We ran PBEsol on Hf<sub>9</sub>In<sub>2</sub>Ga<sub>25</sub> intermetallic in C2/m (two solute atoms near each other) and found that its density of states within about 0.4 eV of the Fermi level is 0.277 states/eV per atom and its interaction energy of the pair (negative for attraction) is -0.006 eV.